Within PBEsol, tetragonal Au12In3Sn (space group P4/mmm, #123) is found to have a lowest optical phonon at the zone centre (negative if imaginary) of 15.95 cm⁻¹. rhombohedral SrLi2Au2Al2 (space group R-3m, #166) (lattice fixed to that of SrMg2Au2Al2) was studied in PET-OMat-S (machine-learned potential), where its elastic constant C44 equals 10.02 GPa, its Poisson's ratio (Hill average) equals 0.275, its longitudinal speed of sound in a polycrystal equals 2.612 km/s, its transverse speed of sound in a polycrystal equals 1.455 km/s and its elastic Debye temperature equals 170.3 K. Within PET-MAD-S 1.6 (machine-learned potential), monoclinic CsCdTlP2 (space group C2/m, #12) is found to have a lowest optical phonon at the zone centre (negative if imaginary) of 28.02 cm⁻¹. Within HSE06, orthorhombic Ni3Co3Ga2 (space group Pmmm, #47) (+3.6% biaxial strain parallel to (001), zero out-of-plane strain) (remark: doubtful: it relaxed to a cell whose proportions differ from the given one's by over 8%) is found to have a density of states within about 0.2 eV of the Fermi level of 0.259 states/eV per atom, a spin polarisation near the Fermi level of 7.83 %, a largest spin moment on one atom of 2.284 μB and a mean in-plane stress, positive in tension of 7.659 GPa.